DFT results

Within PET-OMat-S (machine-learned potential), Fe8 Mo1 Ti1 W2 (P3m1) is found to have a Voigt–Reuss–Hill shear modulus of 90.30 GPa, a VRH Young's modulus of 230.1 GPa, a C11 of 301.5 GPa, a C12 of 101.2 GPa, a C13 of 107.8 GPa and a C33 of 291.0 GPa.

Within DFT-PBEsol, Sc3In2N5 (C2/m) is found to have a heat of formation of -1.17 eV atom⁻¹.

chalcopyrite copper indium selenide was studied in DFT (LDA) (remark: doubtful: it includes the strain energy of another functional's geometry), where its heat of formation equals -0.35 eV atom⁻¹. As measured, CuInSe2 (I-42d) has a formation enthalpy of -200 kJ/mol, or -0.52 eV/atom.

Within HSE06@PBE, Bi1 S1 Sb1 Te2 (R3m) is found to have a computed VBM–CBM gap of 0.71 eV.

Within SevenNet-0 (machine-learned potential), a neutral B interstitial in delta-MoN (P63mc) (32-atom cell, N-rich) is found to have a ΔEf of 2.17 eV.

Within MS2, the (11-20) surface of CuPt-ordered In0.5Ga0.5P (R3m) (t_film = 8.1 Å) (remark: doubtful: it includes the strain energy of another functional's geometry) is found to have a γ_surf of 0.69 J m⁻².

The (010) surface of Al2 As3 Ga1 (Imm2) (t_film = 12.2 Å) was studied in DFT (LDA), where its computed VBM–CBM gap equals 1.01 eV.

Within revTPSS, the (110) surface of ordered Al0.5In0.5N (P4/mmm) (t_film = 6.6 Å) is found to have a conduction band minimum below the vacuum level of 3.30 eV.